A C atom (in C2H3O; bonded to 3 H and C) of reacted MeCHO (split into C2H3O (on Ru) and H (on Ru)) on clean Ru(0001) surface (adsorbed at an areal density of 0.99/nm²) was studied in r²SCAN ΔSCF on r²SCAN+rVV10 geometries (remark: other products may be lower), where its core-level C 1s binding energy (from the Fermi level, calibrated to one measured line) equals 284.41 eV.
A C atom (in C12H31N4W; bonded to 3 H and N; C-N 1.45 Å; one of 2 alike) of reacted W(NtBu)2(NMe2)2 (turned into C12H31N4W (with H from the slab, on O)) on (0001) surface of α-quartz (SiO<sub>2</sub>) with 9.7 geminal silanol groups per nm² (adsorbed at an areal density of 0.70/nm²) was studied in HSE06 ΔSCF on r²SCAN+rVV10 geometries (remark: its lab check passed, but had no case like this; other products may be lower), where its core-level C 1s binding energy (from the vacuum level of the adsorbate-free surface, calibrated to one measured line) equals 290.59 eV.